Relaxed structures from a DFT study of these cases:
- an As vacancy with added 2 F near the interface of Al2O3 on cation-terminated In0.5Ga0.5As(001)
- an As vacancy near the interface of Al2O3 on cation-terminated In0.5Ga0.5As(001)

They can include metastable forms and reference structures, such as a clean host or a free molecule. Learned potentials proposed many of the starting structures, and made any amorphous part.

A periodic cell (Al58As47F2Ga28H2In28O98, charge -1), relaxed in r2SCAN:
263
Lattice="11.849 0 0 0 11.7451 0 0.4268 0.5867 31.418" pbc="T T T"
In 6.532 5.649 0.02
In 0.469 0.14 0.053
Ga 9.105 3.16 0.1
O 7.873 10.608 0.128
Ga 2.663 3.349 0.25
In 11.449 6.616 0.271
In 6.142 0.09 0.456
Ga 2.914 9.204 0.848
Ga 8.983 9.296 0.844
As 4.382 4.787 1.519
As 7.65 1.849 1.655
As 10.256 4.744 1.665
As 7.53 7.503 1.745
As 1.673 1.707 1.828
As 1.551 7.512 1.828
As 10.547 10.818 1.875
As 4.42 10.671 2.002
In 0.049 3.262 3.139
In 5.926 3.313 3.08
Ga 9.024 0.409 3.224
Ga 3.108 6.138 3.194
Ga 8.884 6.119 3.248
In 5.999 9.009 3.289
In 0.084 9.162 3.316
Ga 3.006 0.394 3.398
As 1.684 4.706 4.635
As 7.632 10.597 4.623
As 4.459 1.853 4.716
As 10.299 1.887 4.721
As 7.516 4.681 4.696
As 4.33 7.647 4.74
As 10.295 7.627 4.672
As 1.679 10.599 4.796
In 6.038 0.308 6.144
In 0.091 6.197 6.136
Ga 8.96 9.137 6.132
In 11.885 0.365 6.178
Ga 3.038 3.29 6.15
Ga 8.912 3.283 6.198
In 5.973 6.191 6.183
Ga 3.019 9.139 6.244
As 1.659 1.85 7.607
As 4.374 4.733 7.65
As 10.315 4.75 7.617
As 7.583 7.695 7.607
As 4.406 10.632 7.636
As 10.292 10.61 7.621
As 7.575 1.799 7.665
As 1.63 7.678 7.673
Ga 8.954 0.333 9.121
Ga 3.023 0.39 9.065
In 5.968 3.275 9.146
In 11.896 3.28 9.119
Ga 3.006 6.193 9.109
Ga 8.96 6.231 9.074
In 5.991 9.151 9.103
In 11.873 9.171 9.142
As 4.385 7.661 10.534
As 1.594 10.761 10.523
As 4.356 1.807 10.602
As 10.321 1.801 10.596
As 1.638 4.75 10.59
As 7.607 4.772 10.552
As 10.307 7.646 10.591
As 7.574 10.621 10.572
Ga 2.981 9.235 11.828
Ga 8.986 3.32 12.044
In 6.007 6.218 12.046
Ga 8.915 9.119 12.021
In 6.024 0.386 12.064
Ga 2.945 3.248 12.075
In 11.921 6.203 12.119
In 11.926 0.445 12.196
As 4.332 10.594 13.34
As 1.639 7.904 13.354
As 7.608 1.899 13.51
As 4.395 4.694 13.458
As 7.568 7.685 13.546
As 10.271 10.575 13.466
As 10.354 4.701 13.598
As 1.558 2.014 13.742
Ga 3.157 6.451 14.604
Ga 2.958 12.011 14.797
Ga 8.945 0.332 14.903
In 5.895 9.206 14.905
Ga 8.981 6.189 15.015
In 11.712 9.034 15.026
In 5.94 3.272 15.054
F 1.653 5.763 15.443
In 11.779 3.517 15.557
As 4.58 1.366 16.271
As 4.486 7.528 16.346
As 1.609 10.547 16.264
As 7.428 10.769 16.303
As 7.695 4.549 16.513
As 10.367 1.486 16.563
As 10.372 7.439 16.638
F 2.762 4.292 17.24
Ga 8.747 9.088 17.437
Ga 2.817 8.807 17.522
In 0.844 5.445 17.593
Ga 3.281 2.591 17.786
In 6.417 6.406 17.773
Ga 8.891 2.752 18.027
In 0.483 0.337 18.055
O 1.47 7.53 18.099
In 6.116 12.069 18.312
O 7.358 8.144 18.361
O 1.672 2.033 18.58
O 7.844 1.46 18.961
O 4.524 3.177 19.025
H 9.606 3.683 19.041
O 3.117 9.819 18.97
O 8.766 10.123 19.1
O 3.542 5.939 19.477
O 4.328 0.643 19.593
Al 0.892 8.149 19.619
O 0.845 4.591 19.663
Al 7.271 9.262 19.744
O 5.852 10.294 19.727
Al 4.71 4.732 19.785
O 6.191 5.745 19.792
O 11.341 9.178 19.795
Al 1.228 2.914 20.046
O 11.701 11.639 19.985
Al 10.188 10.595 20.105
Al 4.093 10.689 20.088
Al 4.442 2.147 20.626
O 11.82 6.987 20.642
Al 8.051 1.426 20.77
O 11.538 2.459 20.787
O 2.238 8.194 20.821
Al 3.198 6.754 20.925
O 6.315 2.118 20.964
O 9.627 0.485 21.1
O 2.673 2.881 21.078
Al 0.537 5.455 21.151
O 7.24 8.175 21.19
Al 6.264 6.664 21.337
O 4.837 3.977 21.41
Al 10.929 8.363 21.434
O 8.605 3.063 21.505
O 9.562 9.607 21.489
Al 11.481 0.792 21.6
O 3.219 10.539 21.736
Al 10.348 3.241 21.898
Al 6.752 3.646 21.929
O 2.2 5.602 21.917
O 4.616 6.919 21.962
O 7.41 11.875 21.956
O 11.011 4.88 22.146
O 4.348 1.092 22.205
Al 2.162 9.179 22.311
O 1.296 0.882 22.376
Al 3.136 4.049 22.416
O 6.99 5.407 22.364
O 9.852 7.383 22.499
Al 8.455 8.563 22.537
O 0.35 9.065 22.508
Al 6.038 1.035 22.631
Al 9.036 11.443 22.8
Al 2.894 11.988 22.839
O 10.907 11.442 23.04
O 11.065 2.322 23.235
O 6.562 2.668 23.387
Al 10.34 5.977 23.419
O 2.875 8.071 23.549
O 1.657 3.728 23.588
O 4.194 4.748 23.687
O 8.563 9.952 23.722
Al 1.1 2.035 23.766
Al 3.831 6.551 23.758
Al 11.877 10.245 23.815
O 8.89 1.145 23.947
O 7.586 7.678 23.865
Al 7.362 5.96 24.026
O 1.864 10.356 24.01
O 9.019 5.155 24.223
O 2.835 1.262 24.35
O 11.78 6.336 24.402
O 6.225 12.178 24.401
Al 7.389 1.748 24.609
Al 1.22 5.086 24.702
O 5.262 6.791 24.752
Al 10.363 1.667 24.874
Al 2.438 8.967 25.014
Al 8.185 8.926 25.13
O 12.136 1.438 25.217
Al 5.078 4.697 25.232
O 2.653 5.937 25.231
O 11.062 9.557 25.219
O 6.851 4.8 25.251
O 6.372 9.536 25.419
O 9.489 7.572 25.563
Al 8.583 4.13 25.706
Al 11.427 7.761 25.667
O 10.276 3.345 25.773
Al 3.726 1.477 25.869
Al 5.412 8.144 25.89
Al 6.107 11.217 25.878
O 4.653 3.052 25.958
O 7.867 2.514 26.073
O 1.278 8.313 26.148
O 3.746 8.771 26.163
O 9.786 0.495 26.275
O 1.064 4.303 26.295
O 4.607 11.826 26.555
O 8.618 9.703 26.711
Al 10.319 10.502 26.685
Al 0.772 1.053 26.832
O 4.56 5.375 26.909
Al 2.645 5.119 26.999
O 11.175 6.578 27.036
O 2.425 1.506 27.116
Al 11.451 3.668 27.079
Al 9.409 6.654 27.059
O 6.604 7.471 27.08
O 12.129 11.178 27.053
O 6.978 12.053 27.223
O 8.772 5.036 27.25
Al 8.496 1.271 27.365
Al 2.619 8.12 27.547
Al 4.882 3.679 27.722
O 11.581 2.075 27.864
O 1.946 6.474 27.957
Al 7.655 8.835 28.043
Al 5.625 6.339 28.122
O 3.126 3.829 28.2
O 10.845 9.46 28.211
Al 12.14 6.221 28.437
O 4.189 7.593 28.366
Al 5.433 12.135 28.355
O 4.937 2.117 28.476
O 8.852 2.668 28.539
O 6.305 4.619 28.461
O 8.89 7.46 28.476
O 6.089 9.712 28.452
Al 12.229 10.433 28.616
Al 8.048 4.221 28.715
O 11.776 4.509 28.673
O 1.979 9.54 28.663
Al 3.1 1.978 28.75
O 9.25 12.054 28.828
O 3.729 11.922 29.145
Al 10.563 1.437 29.219
Al 5.199 8.575 29.422
Al 10.016 8.483 29.463
O 8.459 9.502 29.529
O 6.177 7.114 29.746
O 11.461 7.194 29.674
Al 3.035 10.488 29.745
O 11.764 11.794 29.711
Al 8.077 11.161 29.784
O 6.526 12.041 29.834
O 1.741 2.157 29.915
Al 0.653 3.559 30.015
O 8.341 4.763 30.428
O 10.908 2.701 30.566
O 4.182 9.392 30.575
H 4.133 3.293 30.698
O 1.494 4.687 31.059
O 10.473 8.822 31.184
O 2.138 10.799 31.226

A periodic cell (Al58As47F2Ga28H2In28O98, net moment 1 μB), relaxed in r2SCAN:
263
Lattice="11.849 0 0 0 11.7451 0 0.4268 0.5867 31.418" pbc="T T T"
In 6.533 5.636 0.018
In 0.473 0.123 0.056
Ga 9.103 3.145 0.1
O 7.874 10.597 0.138
Ga 2.668 3.33 0.244
In 11.446 6.6 0.273
In 6.136 0.072 0.461
Ga 2.91 9.18 0.85
Ga 8.981 9.28 0.848
As 4.385 4.762 1.513
As 7.65 1.827 1.653
As 10.255 4.724 1.662
As 7.532 7.48 1.742
As 1.681 1.684 1.823
As 1.55 7.484 1.828
As 10.55 10.796 1.876
As 4.418 10.644 2.001
In 0.047 3.232 3.118
In 5.922 3.284 3.071
Ga 9.021 0.382 3.216
Ga 3.104 6.101 3.185
Ga 8.88 6.091 3.24
In 5.996 8.977 3.276
In 0.079 9.131 3.31
Ga 3.004 0.363 3.391
As 1.683 4.66 4.624
As 7.631 10.56 4.61
As 4.458 1.817 4.71
As 10.303 1.858 4.708
As 7.515 4.648 4.687
As 4.328 7.611 4.726
As 10.291 7.592 4.667
As 1.679 10.565 4.787
In 6.032 0.262 6.122
Ga 3.03 3.241 6.14
In 0.085 6.147 6.11
Ga 8.95 9.097 6.119
In 11.879 0.329 6.154
Ga 8.914 3.248 6.176
In 5.966 6.154 6.163
Ga 3.017 9.097 6.221
As 1.658 1.788 7.607
As 7.581 1.75 7.633
As 4.368 4.691 7.629
As 10.308 4.712 7.608
As 1.631 7.623 7.64
As 7.567 7.656 7.598
As 4.41 10.576 7.621
As 10.288 10.573 7.6
Ga 3.022 0.309 9.049
Ga 8.944 0.284 9.093
In 5.972 3.223 9.089
In 11.888 3.228 9.089
Ga 3.005 6.151 9.078
Ga 8.942 6.191 9.052
In 5.976 9.1 9.105
In 11.866 9.109 9.085
As 4.386 1.738 10.549
As 7.576 4.729 10.523
As 4.374 7.595 10.541
As 1.618 10.623 10.504
As 10.309 1.749 10.569
As 1.629 4.714 10.552
As 10.278 7.631 10.557
As 7.57 10.575 10.562
Ga 2.968 9.107 11.891
Ga 3.007 3.224 11.956
Ga 8.934 3.26 11.984
In 11.894 6.187 12.038
Ga 8.903 9.088 12.025
In 6.021 0.326 12.053
In 11.899 0.292 12.08
In 5.998 6.169 12.051
As 4.345 10.511 13.339
As 4.386 4.622 13.447
As 1.573 7.783 13.438
As 1.671 1.829 13.509
As 7.595 1.86 13.498
As 10.269 4.729 13.492
As 7.578 7.624 13.549
As 10.27 10.532 13.487
Ga 2.95 6.174 14.646
Ga 2.995 11.931 14.79
Ga 8.975 0.345 14.9
In 11.85 3.261 14.947
In 5.897 9.124 14.909
In 5.927 3.217 15.054
Ga 8.986 6.179 15.066
In 11.668 8.976 15.08
F 1.448 5.078 15.194
As 1.554 10.592 16.243
As 4.611 1.283 16.268
As 4.353 7.455 16.321
As 7.466 10.741 16.294
As 10.421 1.64 16.54
As 7.642 4.559 16.513
As 10.39 7.373 16.713
F 2.939 4.166 17.107
Ga 8.77 9.059 17.443
Ga 2.869 8.98 17.51
In 6.368 6.455 17.734
Ga 3.352 2.462 17.839
In 0.472 0.405 18.05
Ga 8.883 2.863 18.03
In 1.562 5.621 18.024
O 1.536 7.777 18.156
In 6.189 12.063 18.313
O 7.326 8.174 18.351
O 1.696 2.064 18.614
O 7.897 1.501 18.948
O 4.533 3.221 19.033
O 3.189 9.953 18.966
H 9.608 3.764 19.06
O 8.777 10.128 19.095
O 3.37 5.9 19.48
O 4.371 0.719 19.585
Al 0.918 8.281 19.688
Al 7.284 9.283 19.748
O 0.859 4.583 19.78
Al 4.668 4.767 19.798
O 6.076 5.849 19.761
O 11.322 9.223 19.833
O 5.894 10.357 19.757
O 11.699 11.676 19.969
Al 1.242 2.901 20.109
Al 10.177 10.632 20.118
Al 4.143 10.775 20.123
Al 4.487 2.2 20.646
O 11.889 7.041 20.671
Al 8.074 1.463 20.772
O 11.534 2.473 20.811
O 2.293 8.281 20.843
O 6.348 2.173 20.959
Al 3.166 6.794 20.968
O 9.636 0.504 21.103
O 2.7 2.895 21.11
Al 0.528 5.495 21.232
O 7.243 8.197 21.19
Al 6.259 6.697 21.336
O 4.838 4.021 21.412
O 8.625 3.093 21.52
Al 10.931 8.399 21.462
O 9.55 9.644 21.506
Al 11.482 0.807 21.613
O 3.252 10.595 21.76
Al 10.359 3.268 21.931
Al 6.787 3.672 21.948
O 4.609 6.92 21.942
O 7.423 11.907 21.949
O 2.205 5.643 21.973
O 4.382 1.134 22.203
O 10.995 4.915 22.185
O 1.305 0.908 22.377
Al 3.136 4.065 22.448
O 6.993 5.439 22.353
Al 2.192 9.239 22.359
O 9.857 7.413 22.504
Al 8.452 8.588 22.547
O 0.369 9.1 22.513
Al 6.063 1.056 22.646
Al 9.042 11.454 22.807
Al 2.919 12.049 22.834
O 10.917 11.457 23.042
O 11.074 2.338 23.256
O 6.58 2.687 23.397
Al 10.314 6.017 23.46
O 1.649 3.747 23.595
O 2.9 8.093 23.563
O 4.203 4.75 23.707
O 8.562 9.974 23.736
Al 1.096 2.051 23.782
Al 3.823 6.553 23.795
Al 11.886 10.266 23.834
O 7.595 7.698 23.867
O 8.899 1.159 23.951
Al 7.317 5.988 24.044
O 1.874 10.364 24.028
O 8.993 5.179 24.235
O 2.844 1.292 24.351
O 11.78 6.359 24.412
O 6.236 12.19 24.403
Al 7.401 1.757 24.625
Al 1.212 5.104 24.717
O 5.292 6.806 24.73
Al 10.366 1.677 24.893
Al 2.449 8.978 25.036
Al 8.192 8.939 25.14
O 12.141 1.435 25.227
Al 5.084 4.659 25.246
O 2.653 5.953 25.233
O 11.066 9.569 25.227
O 6.844 4.796 25.256
O 6.38 9.544 25.422
O 9.5 7.578 25.562
Al 8.581 4.141 25.711
Al 11.434 7.778 25.685
O 10.281 3.359 25.775
Al 3.728 1.47 25.882
Al 5.425 8.15 25.891
Al 6.112 11.223 25.88
O 4.663 3.033 25.97
O 7.874 2.523 26.085
O 1.285 8.322 26.162
O 3.758 8.762 26.176
O 9.787 0.502 26.283
O 1.07 4.308 26.301
O 4.606 11.815 26.552
O 8.624 9.706 26.722
Al 10.32 10.509 26.699
Al 0.774 1.052 26.845
O 4.562 5.368 26.901
Al 2.651 5.116 27.011
O 11.18 6.579 27.04
O 2.428 1.501 27.124
Al 11.454 3.672 27.088
Al 9.414 6.656 27.061
O 6.611 7.467 27.077
O 12.13 11.177 27.062
O 6.978 12.059 27.224
O 8.771 5.04 27.256
Al 8.497 1.273 27.378
Al 2.628 8.115 27.561
Al 4.886 3.671 27.736
O 11.581 2.076 27.868
O 1.949 6.471 27.962
Al 5.63 6.335 28.12
Al 7.659 8.833 28.051
O 3.132 3.825 28.207
O 10.85 9.454 28.215
Al 12.144 6.219 28.442
O 4.196 7.579 28.374
Al 5.437 12.124 28.363
O 4.94 2.107 28.483
O 8.855 2.667 28.548
O 6.306 4.615 28.462
O 8.894 7.46 28.477
O 6.09 9.707 28.453
Al 12.235 10.425 28.623
Al 8.05 4.22 28.719
O 11.78 4.507 28.68
O 1.986 9.533 28.667
Al 3.105 1.969 28.761
O 9.253 12.05 28.832
Al 10.567 1.432 29.225
O 3.733 11.913 29.15
Al 5.207 8.566 29.427
Al 10.019 8.477 29.467
O 8.463 9.499 29.535
O 6.191 7.109 29.743
O 11.464 7.191 29.677
O 11.766 11.787 29.714
Al 3.041 10.479 29.752
Al 8.085 11.157 29.794
O 6.532 12.032 29.838
O 1.74 2.148 29.917
Al 0.654 3.55 30.021
O 8.34 4.755 30.433
O 10.909 2.693 30.571
O 4.186 9.379 30.579
H 4.133 3.267 30.692
O 1.498 4.674 31.066
O 10.474 8.808 31.191
O 2.138 10.78 31.23

A periodic cell (Al58As47F2Ga28H2In28O98, charge +1), relaxed in r2SCAN:
263
Lattice="11.849 0 0 0 11.7451 0 0.4268 0.5867 31.418" pbc="T T T"
In 6.536 5.637 0.013
In 0.481 0.118 0.051
Ga 9.107 3.145 0.1
O 7.891 10.599 0.137
Ga 2.67 3.335 0.245
In 11.454 6.597 0.272
In 6.149 0.067 0.461
Ga 2.919 9.172 0.844
Ga 8.993 9.279 0.85
As 4.39 4.766 1.519
As 7.656 1.827 1.658
As 10.261 4.725 1.666
As 7.537 7.482 1.743
As 1.685 1.685 1.823
As 1.556 7.482 1.833
As 10.559 10.799 1.88
As 4.423 10.642 1.998
In 0.053 3.234 3.122
In 5.929 3.287 3.071
Ga 9.029 0.385 3.219
Ga 3.114 6.106 3.192
Ga 8.887 6.094 3.241
In 6.002 8.98 3.278
In 0.089 9.134 3.31
Ga 3.012 0.366 3.388
As 1.688 4.664 4.634
As 7.636 10.565 4.62
As 4.463 1.822 4.714
As 10.308 1.863 4.718
As 7.521 4.652 4.691
As 4.337 7.62 4.739
As 10.296 7.6 4.672
As 1.686 10.571 4.791
In 6.039 0.272 6.127
Ga 3.037 3.244 6.145
In 0.094 6.159 6.112
Ga 8.958 9.105 6.125
In 11.887 0.332 6.158
Ga 8.916 3.256 6.181
In 5.98 6.161 6.166
Ga 3.025 9.111 6.228
As 1.666 1.789 7.619
As 4.377 4.7 7.636
As 10.315 4.723 7.612
As 7.58 7.662 7.614
As 4.412 10.595 7.638
As 10.295 10.582 7.616
As 7.582 1.761 7.65
As 1.635 7.641 7.652
Ga 3.026 0.322 9.074
Ga 8.951 0.297 9.101
In 5.969 3.232 9.104
In 11.889 3.232 9.083
Ga 3.015 6.166 9.072
Ga 8.962 6.202 9.061
In 5.984 9.115 9.102
In 11.873 9.124 9.103
As 1.635 4.724 10.546
As 7.598 4.729 10.532
As 4.377 7.61 10.548
As 1.611 10.646 10.545
As 4.373 1.768 10.589
As 10.319 1.765 10.587
As 10.302 7.632 10.588
As 7.576 10.585 10.569
Ga 2.971 9.116 11.899
In 6.025 0.341 12.049
Ga 2.968 3.25 11.985
Ga 8.956 3.274 12.006
In 6.029 6.191 12.026
Ga 8.913 9.101 12.02
In 11.913 0.348 12.123
In 11.913 6.158 12.053
As 4.336 10.535 13.346
As 7.605 1.867 13.505
As 4.406 4.642 13.466
As 10.293 4.731 13.544
As 1.575 7.763 13.497
As 10.275 10.546 13.484
As 1.631 1.92 13.608
As 7.583 7.645 13.553
Ga 3.313 6.471 14.555
Ga 2.988 11.973 14.783
Ga 8.96 0.331 14.899
In 5.946 9.2 14.892
In 5.962 3.235 15.065
In 11.713 3.232 15.138
Ga 9.007 6.219 15.069
In 11.632 8.996 15.106
As 1.549 10.602 16.228
As 4.619 1.307 16.255
As 7.459 10.773 16.316
As 4.467 7.527 16.402
As 7.697 4.551 16.511
F 0.581 4.859 16.465
As 10.366 1.532 16.605
As 10.363 7.416 16.753
F 2.989 4.247 17.112
Ga 2.854 8.993 17.477
Ga 8.763 9.104 17.463
Ga 3.366 2.453 17.841
In 6.489 6.431 17.775
In 0.493 0.371 18.082
Ga 8.883 2.832 18.059
In 1.725 5.6 18.085
O 1.546 7.669 18.112
In 6.166 12.078 18.323
O 7.335 8.198 18.374
O 1.685 2.094 18.569
O 7.867 1.498 18.967
O 4.535 3.221 19.032
O 3.083 9.94 18.972
H 9.607 3.747 19.074
O 8.759 10.17 19.111
O 3.407 5.893 19.474
O 4.319 0.718 19.564
Al 0.926 8.27 19.641
O 0.852 4.595 19.688
O 5.843 10.35 19.731
Al 4.706 4.753 19.813
O 6.102 5.841 19.778
O 11.344 9.236 19.787
Al 7.267 9.311 19.766
O 11.704 11.694 19.998
Al 1.231 2.901 20.081
Al 10.183 10.647 20.125
Al 4.09 10.767 20.102
O 11.876 7.031 20.608
Al 4.466 2.186 20.656
Al 8.056 1.455 20.787
O 11.529 2.501 20.793
O 2.284 8.25 20.817
O 6.326 2.162 20.968
Al 3.165 6.777 20.98
O 9.629 0.514 21.113
O 2.683 2.902 21.085
Al 0.504 5.487 21.183
O 7.234 8.212 21.196
O 4.824 4.009 21.421
Al 6.267 6.704 21.355
Al 10.935 8.388 21.425
O 8.605 3.09 21.524
O 9.566 9.625 21.481
Al 11.473 0.837 21.646
O 3.229 10.577 21.736
Al 10.341 3.27 21.925
O 2.176 5.611 21.92
O 4.607 6.903 21.936
Al 6.779 3.663 21.965
O 7.409 11.894 21.951
O 4.361 1.108 22.199
O 10.988 4.914 22.158
Al 2.181 9.217 22.336
O 1.308 0.914 22.377
Al 3.121 4.059 22.445
O 6.981 5.432 22.364
O 9.867 7.402 22.477
Al 8.47 8.585 22.539
O 0.366 9.086 22.488
Al 6.044 1.039 22.658
Al 9.036 11.465 22.818
Al 2.901 12.013 22.847
O 10.911 11.449 23.043
O 11.07 2.311 23.224
O 6.557 2.674 23.406
Al 10.31 6.015 23.453
O 2.892 8.074 23.541
O 1.649 3.743 23.593
O 4.193 4.745 23.708
O 8.576 9.97 23.723
Al 1.112 2.044 23.79
Al 3.832 6.549 23.826
Al 11.879 10.248 23.817
O 8.889 1.167 23.948
O 7.614 7.696 23.855
O 1.877 10.356 23.997
Al 7.299 5.995 24.057
O 8.987 5.176 24.225
O 2.843 1.272 24.357
O 11.78 6.35 24.401
O 6.23 12.177 24.408
Al 7.388 1.751 24.636
Al 1.212 5.104 24.718
O 5.322 6.818 24.711
Al 10.363 1.673 24.891
Al 2.45 8.969 25.018
Al 8.203 8.935 25.133
O 12.139 1.441 25.223
Al 5.09 4.602 25.238
O 2.651 5.96 25.227
O 11.07 9.56 25.216
O 6.843 4.778 25.251
O 6.393 9.538 25.414
O 9.507 7.57 25.556
Al 8.586 4.137 25.704
Al 11.437 7.771 25.681
O 10.289 3.359 25.759
Al 3.727 1.441 25.891
Al 5.436 8.149 25.892
Al 6.116 11.209 25.888
O 4.673 2.997 25.969
O 7.881 2.521 26.086
O 1.289 8.319 26.147
O 3.763 8.754 26.15
O 9.787 0.497 26.273
O 1.078 4.302 26.297
O 4.606 11.79 26.56
O 8.632 9.702 26.715
Al 10.326 10.505 26.696
Al 0.771 1.05 26.843
O 4.568 5.346 26.878
Al 2.657 5.108 27.013
O 11.187 6.573 27.035
O 2.427 1.489 27.127
Al 11.457 3.671 27.083
Al 9.42 6.651 27.058
O 6.626 7.455 27.065
O 12.13 11.173 27.052
O 8.778 5.034 27.25
O 6.981 12.057 27.222
Al 8.502 1.268 27.378
Al 2.632 8.111 27.546
Al 4.892 3.657 27.737
O 11.579 2.075 27.862
O 1.955 6.469 27.954
Al 7.668 8.828 28.047
Al 5.641 6.323 28.104
O 3.139 3.816 28.203
O 10.856 9.45 28.211
O 4.208 7.571 28.344
Al 12.15 6.217 28.44
O 6.092 9.697 28.436
Al 5.442 12.112 28.37
O 4.943 2.095 28.486
O 8.863 2.662 28.546
O 6.311 4.606 28.451
O 8.902 7.456 28.473
Al 0.391 10.422 28.616
Al 8.057 4.215 28.716
O 11.787 4.505 28.675
O 1.992 9.528 28.653
Al 3.108 1.959 28.764
O 9.261 12.044 28.825
Al 10.57 1.433 29.224
O 3.736 11.906 29.155
Al 5.209 8.556 29.413
Al 10.027 8.474 29.466
O 8.467 9.494 29.533
O 6.192 7.098 29.731
O 11.471 7.189 29.676
Al 3.043 10.468 29.747
O 11.774 11.786 29.707
Al 8.098 11.153 29.794
O 6.539 12.018 29.839
O 1.744 2.148 29.919
Al 0.657 3.55 30.022
O 8.343 4.752 30.43
O 10.912 2.693 30.57
O 4.187 9.363 30.569
H 4.14 3.281 30.694
O 1.499 4.677 31.066
O 10.481 8.806 31.19
O 2.14 10.769 31.227
